Simulation summary

DFT-r2SCAN run on rhombohedral Hf2FeN (R3m, no. 160) finished: atomic volume = 14.5 A^3/atom